Calculated properties

crystal & space group & system & functional & WF [eV] \\
\hline
monoclinic Ag$_{2}$CuIn$_{4}$ & C2/m & (110) surface plane, 12.2 Å film & HSE & 4.01 \\
Pt4Ag & C2/m & (001) surface, 6.0 Å film & r²SCAN & 6.02 \\
tetragonal Zr$_{4}$CN$_{3}$ & P4/mmm & (110) surface plane, 11.5 Å film & MVS & 2.28 \\
orthorhombic RuRh$_{5}$Al$_{6}$ & Immm & (001) surface plane, 6.3 Å film & GGA-PBEsol & 4.81 \\